formula; symmetry; case; method; result
TiTa; #65; +1% biaxial strain in the (010) plane; PBE; "longest Ti–X distance (X = first-shell neighbor) 2.869 Å; (010) out-of-plane strain -1.110 %"
ordered Zr0.4Ti0.6N; #12; +1.5% biaxial strain in the (001) plane; PBE; "longest Ti–X distance (X = first-shell neighbor) 2.268 Å; (001) out-of-plane strain -0.880 %"
Ba3ZrTi2O9; #25; -1.6% uniaxial strain along [010]; PBEsol; "longest Ti–X distance (X = first-shell neighbor) 2.040 Å; strain averaged over the two transverse directions 0.519 %"
ordered TiSi0.625Ge0.375; #6; +1% uniaxial strain along [010]; PBE; "longest Ti–X distance (X = first-shell neighbor) 3.107 Å; strain averaged over the two transverse directions -0.352 %"
Zr2TiVSi4; #47; at 5 GPa; PBE; "longest Ti–X distance (X = first-shell neighbor) 2.886 Å; volume change -3.644 %"
Ba3HfTi2O9; #38; +1.2% uniaxial strain along [001]; r²SCAN; "longest Ti–X distance (X = first-shell neighbor) 1.976 Å; strain averaged over the two transverse directions -0.198 %"
TiO2-II; #60; +1.6% uniaxial strain along [001]; PBE; "longest Ti–X distance (X = first-shell neighbor) 2.115 Å; strain averaged over the two transverse directions -0.518 %"
ordered Ba0.5Sr0.5Hf0.5Ti0.5O3; #47; -0.75% uniaxial strain along [001]; PBE; "longest Ti–X distance (X = first-shell neighbor) 2.058 Å; strain averaged over the two transverse directions 0.186 %"